Simulation summary

At the r2SCAN level, B1 O5 Sc1 Ti1 (Cc) shows a calculated band gap E_g of 3.05 eV.
At the HSE06 with spin-orbit coupling where it matters, over all directions level, Li2SiP2 (Fdd2) (carriers: both) shows an effective mass of electrons of 0.43 m₀.
According to r2SCAN, Al2 O3 (C2/m) has a calculated band gap E_g of 4.57 eV. When Al2 O3 (hR10, R-3c) is measured, the band gap is 8.7 eV (ceramic, >99% purity).
At the r2SCAN level, the (116) surface of chalcopyrite BeSiAs2 shows a surface formation energy of 1.14 J/m².
According to r2SCAN+rVV10, Cs5SnAs2P (Pnma) has a mass per unit volume of 4.49 g/cm^3, an energy relative to competing phases of 3 meV atom⁻¹ and an energy of cohesion of 2.47 eV/atom.
According to r2SCAN, Co4 Ir1 Pt1 (P4/mmm) has a highest magnetic moment on any atom of 2.20 μB, a saturation magnetic polarisation J_s of 1.49 T, an unsigned degree of spin polarisation at E_F of 70 % and a FM stabilisation energy against the most favourable competing order of 19 meV per magnetic atom.
According to r2SCAN+rVV10, Bi4 In4 La3 Sb4 Y1 (Pm) has a mean atomic volume of 29.8 Å³/atom.
According to r2SCAN+rVV10, Al1 Ga1 Li1 Sb1 Sn1 (R3m) has a net magnetic moment μ of 0.00 Bohr magnetons per atom.
At the r2SCAN level, the (21-31) surface of Au3SbS3 (R3c) (remark: may be polar) shows a surface formation energy of 0.42 J/m².
According to HSE06, Na2MgSn (P63/mmc) has a calculated E_g^dir of 0.50 eV.
According to HSE06 with spin-orbit coupling, As2 Mg2 Sn1 (P-3m1) has a calculated band gap E_g of 0.33 eV.
According to r2SCAN, C6 La1 (P6/mmm) has a heat of formation of -0.14 eV/atom.
According to HSE06, Al2 Hg1 S4 (I-4) has a calculated E_g^dir of 3.25 eV, a calculated E_g (with SOC) of 3.15 eV, a mass per unit volume of 3.98 g/cm^3 and an energy relative to competing phases of -33 meV atom⁻¹. Experimentally, Al2 Hg1 S4 (I-4) has a density of 4.11 g/cm³ (tetragonal, chalcopyrite type, X-ray density).
At the r2SCAN level, O4 Tl1 Zn3 (I-42m) shows a heat of formation of -1.29 eV/atom.
At the r2SCAN level, Pt5 Sb1 Se3 (P21) shows a heat of formation of -0.37 eV/atom.
According to r2SCAN, Sb4 Sn1 Zn3 (I-42m) has a G of 9 GPa and an E-modulus of 25 GPa.